Computed values

a-SiO2 with an OH site density of 4.1 sites/nm², MoCl5 adsorbed on a full inhibitor layer of butanoic acid (bound by nPrCOOH + OH* → C4H7O2* + H2O; 3.4 per nm²), less one molecule per cell,, cell footprint 1.45 nm²; r²SCAN+rVV10 (remark: not checked against measurements; one patch of a glass that a learned potential made; the slab has a lower form); energy of molecular adsorption, with negative values meaning bound: -1.18 eV
amorphous Si3N4 with 4.3 NH2 and 4.3 NH per 100 Å² of surface, bis(cyclopentadienyl)ruthenium adsorbed on a full inhibitor layer of butanal (bound by butanal → C4H8O*; 0.9 per nm²), cell footprint 1.16 nm²; rev-vdW-DF2//r²SCAN+rVV10 (remark: not checked against measurements; one patch of a glass that a learned potential made; the slab has a lower form); energy of molecular adsorption, with negative values meaning bound: -0.79 eV
clean (0001) facet of Ru, MoO2Cl2 adsorbed on a full inhibitor layer of 3-hexyne (bound by hexyne → C6H9* + ½ H2; 3.2 per nm²), less one molecule per cell,, cell footprint 1.57 nm²; rev-vdW-DF2//r²SCAN+rVV10 (remark: not checked against measurements); energy of molecular adsorption, with negative values meaning bound: -0.47 eV
bare TiN(100), (1-ethyl-1,4-cyclohexadiene)(ethylbenzene)ruthenium adsorbed on a full inhibitor layer of trimethoxy(propyl)silane (bound by Si(nPr)(OMe)3 → SiC5H13O2* + CH3O*; 1.7 per nm²), less one molecule per cell,, 1.78 nm² cell; r²SCAN+rVV10 (remark: not checked against measurements); energy of molecular adsorption, with negative values meaning bound: -1.19 eV
bare Mo(110), MoO2Cl2 adsorbed on a full inhibitor layer of ethanol (bound by EtOH → C2H5O* + ½ H2; 5.9 per nm²), 1.54 nm² cell; rev-vdW-DF2//r²SCAN+rVV10 (remark: not checked against measurements; it binds more strongly between the inhibitors; the adsorbed precursor is ionized, so this holds only at about one per cell); energy of molecular adsorption, with negative values meaning bound: -1.04 eV
bare W(110), tricarbonyl(cycloheptatriene)molybdenum adsorbed on a full inhibitor layer of trimethoxy(propyl)silane (bound by Si(nPr)(OMe)3 → SiC5H13O2* + CH2O* + ½ H2; 2.0 per nm²), less one molecule per cell,, 1.48 nm² cell; r²SCAN+rVV10 (remark: not checked against measurements; the adsorbed molecule has taken so much charge that it has all but reacted; the reference layer relaxed to a lower form); energy of molecular adsorption, with negative values meaning bound: -5.63 eV
a-Al2O3 with an OH site density of 7.2 sites/nm², MoOCl4 adsorbed on a full inhibitor layer of acetylacetone (enol) (bound by Hacac + OH* → C5H7O2* + H2O; 3.6 per nm²), less one molecule per cell,, cell footprint 1.11 nm²; rev-vdW-DF2//r²SCAN+rVV10 (remark: not checked against measurements; a better pose may have been missed; one patch of a glass that a learned potential made; the slab has a lower form); energy of molecular adsorption, with negative values meaning bound: -0.66 eV